Simulation summary

At the r²SCAN level, $\mathrm{Ga_{Zn}}$ (next to 4 Te) in Zn$_{2}$HgSTe$_{2}$ [P3m1] (1 out of 8) shows a lattice parameter a of 4.259 Å, a unit-cell parameter c of 10.65 Å, a mean distance between the dopant and its 4 nearest neighbours of 2.683 Å and an atomic volume change ΔΩ/Ω$_{0}$ of 0.391 %.

According to r²SCAN, $\mathrm{Mo_{V}}$ in bismuth vanadate (BiVO$_{4}$) [Pnna] (1 out of 8) has a lattice parameter a of 5.718 Å, a lattice constant b of 11.18 Å, a unit-cell parameter c of 4.882 Å, a mean distance between the dopant and its 4 nearest neighbours of 1.844 Å and an atomic volume change ΔΩ/Ω$_{0}$ of 0.286 %.

According to PBEsol, $\mathrm{Ru_{Mn}}$ in PtMn$_{3}$ [Pm$\bar{3}$m] (x_Ru = 16.7%) (remark: doubtful) has a lattice parameter a of 3.672 Å, a mean distance between the dopant and its 12 nearest neighbours of 2.597 Å and an atomic volume change ΔΩ/Ω$_{0}$ of 6.798 %.

At the r²SCAN+D3(BJ) level, NbSe$_{2}$IBr [P$\bar{1}$] shows a lattice parameter a of 6.782 Å, a lattice constant b of 6.936 Å, a unit-cell parameter c of 7.715 Å, a theoretical density of 5.421 g/cm³, an average nearest-neighbor distance of 2.584 Å and a mean interlayer distance of 6.807 Å.

According to r²SCAN+D3(BJ), Bi substituting for Te (site 1 of 2) in W3S4Te2 [Cm] (1 in 6) has a lattice parameter a of 13.39 Å, a lattice constant b of 3.268 Å, a unit-cell parameter c of 10.17 Å, a mean distance between the dopant and its 3 nearest neighbours of 2.892 Å and an atomic volume change ΔΩ/Ω$_{0}$ of 0.277 %.

According to r²SCAN, $\mathrm{Sb_{Ti}}$ in β-aluminum titanate (1 out of 6) has a lattice parameter a of 3.606 Å, a lattice constant b of 9.382 Å, a unit-cell parameter c of 9.779 Å, a mean distance between the dopant and its 6 nearest neighbours of 2.075 Å and an atomic volume change ΔΩ/Ω$_{0}$ of 1.879 %.

At the r²SCAN level, Al$_{2}$Ru$_{3}$Ti [P4/mmm] shows a lattice parameter a of 3.026 Å, a unit-cell parameter c of 8.956 Å, a theoretical density of 8.204 g/cm³, an average nearest-neighbor distance of 2.604 Å and a minimum nearest-neighbour distance of 2.590 Å.

At the r²SCAN level, $\mathrm{Mg_{Zn}}$ in zinc molybdate (ZnMoO$_{4}$) [P2/c] (1 out of 8) shows a lattice parameter a of 4.679 Å, a lattice constant b of 5.737 Å, a unit-cell parameter c of 4.871 Å, a mean distance between the dopant and its 6 nearest neighbours of 2.093 Å and an atomic volume change ΔΩ/Ω$_{0}$ of 0.015 %.

According to r²SCAN, $\mathrm{S_{N}}$ in TaYN$_{2}$ [R$\bar{3}$m] (1 out of 14) has a lattice parameter a of 3.278 Å, a unit-cell parameter c of 16.27 Å, a mean distance between the dopant and its 6 nearest neighbours of 2.534 Å and an atomic volume change ΔΩ/Ω$_{0}$ of 3.795 %.

According to r²SCAN, Zn substituting for In (site 1 of 3) in RhIn6 [P4/mmm] (2.78% Zn) has a lattice parameter a of 4.559 Å, a unit-cell parameter c of 7.989 Å, a mean distance between the dopant and its 12 nearest neighbours of 3.223 Å and an atomic volume change ΔΩ/Ω$_{0}$ of -1.042 %.

According to r²SCAN, Pb substituting for Sn in Zr6IrSn2 [P-62m] (1 in 6) has a lattice parameter a of 8.033 Å, a unit-cell parameter c of 3.560 Å, a mean distance between the dopant and its 9 nearest neighbours of 3.074 Å and an atomic volume change ΔΩ/Ω$_{0}$ of 0.407 %.

According to r²SCAN, $\mathrm{Ni_{Au}}$ (4-fold site) in Au$_{7}$InGe$_{2}$ [I4/mmm] (x_Ni = 14.3%) has a lattice parameter a of 4.293 Å, a mean distance between the dopant and its 4 nearest neighbours of 2.501 Å and an atomic volume change ΔΩ/Ω$_{0}$ of -5.112 %.